isolated Ni atom adsorbed on 1L-WS$_{2}$ at +3% biaxial strain | transition-state theory on PBEsol with r²SCAN+rVV10's prefactor (remark: the same calculation in r2SCAN+rVV10 missed its lab check on barriers) | jump rate per path along the easiest diffusion direction at 25 °C: 0.0068 s⁻¹ | jump rate per path along the easiest diffusion direction at 100 °C: 6.6 s⁻¹ | jump rate per path along the easiest diffusion direction at 250 °C: 17000 s⁻¹ | jump rate per path along the easiest diffusion direction at 400 °C: 1.3e+06 s⁻¹
otherwise H-covered Si0.5Ge0.5(001)-2×1, band of the rock of GeH3 bonded to Si (mixed with the motion of the slab's own bonds; 4 modes per cell) at the reacting site after the step Ge2H6(g) → GeH3* + GeH3* (at the two atoms of one dimer (bare Si and bare Si)), 2.5 nm² cell | r²SCAN+rVV10 (remark: the product may have lower forms) | intensity-weighted mean harmonic frequency: 469 cm⁻¹ | ν̃_harm with H replaced by ²H: 385 cm⁻¹
adsorbate-free Ni(111), surface Ni atom (bonded to 9 Ni, and to Cl of the adsorbate; level with the adsorbate-free surface's top heavy atom; one of 3 alike) beside reacted MoO2Cl2 (split into ClMoO2 (on Ni) and Cl (on Ni)), at a coverage of 1.20/nm² | RPBE ΔSCF on r²SCAN+rVV10 geometries (remark: its lab check passed, but had no case like this; other products may be lower; about the mean of a spin-split line) | ΔE$_{B}$(Ni 2p3/2) relative to the substrate line: -0.23 eV
RhO* dissociation to Rh* and O* on the Rh(100) surface | optB88-vdW//rev-vdW-DF2 (remark: this method puts whole depositions too far uphill) | energy change of the surface reaction, each species adsorbed on its own: -0.14 eV